Calculated properties

calcium-ferrite-type CaGa2O4 / r2SCAN0 (remark: without LO-TO splitting) / highest phonon wavenumber at q = 0 (without LO–TO splitting) 712 cm⁻¹
CuInMg2Se4 (I-42m, #121), temperature: 300 / r2SCAN+rVV10 / r2SCAN BTE lattice thermal conductivity along c at 300 K 5.74 W/(m K)
Ag2HgS4Si (I-42m, #121), bands: hse06, direction: fastest, kelvin: 300, field: 100, length: 50, screening: 0.0232 / ensemble Monte Carlo (on r2SCAN's valleys corrected by HSE06, with an input set by hand) (remark: with an input chosen by hand) / electron mobility parallel to the electric field (Monte Carlo) 840 cm²/(V s)
Y2Co17 (R-3m) / r2SCAN meta-GGA / largest local moment 1.96 Bohr magnetons / magnetization 1.40 T / absolute spin polarisation at the Fermi level 65 % / energy gain of the FM state over the most stable alternative spin configuration 100 meV per magnetic atom; vs expt.: saturation magnetisation = 1.26 T (Th2Zn17 type)
GaO3Sc (P63cm, #185) / HSE06 hybrid DFT / formation energy -2.84 eV per atom
O11SrTi5 (P21/c, #14) / r2SCANh / ε∞ 5.01 / lowest zone-center optical phonon frequency 69 cm⁻¹ / maximum phonon frequency ω_max at Γ (with NAC) 903 cm⁻¹
MgN4Ti3 (Pm-3m, #221) / r2SCAN, Reuss's bound at 300 K / Reuss bulk modulus KR at 300 K (r2SCAN) 256.8 GPa
Be2Sn2As3P (C2) / r2SCAN's bands fitted to HSE06's (with spin-orbit coupling) / band-gap energy of the bands employed, from HSE06 with spin-orbit coupling (SOC) 1.24 eV
O11Rb2Ta4 (R-3c, #167) / r2SCANh / formation energy -2.99 eV per atom
CdGa4MnSe8 (P-4, #81) / r2SCAN+rVV10 / atomic volume 25.1 Å³/atom
CdIn3AsTe4 (P1) / HSEsol / formation energy -0.43 eV per atom
Al3Fe8 (R-3m, #166) / r2SCAN, from the optical spectrum / ωp,intra 5.83 eV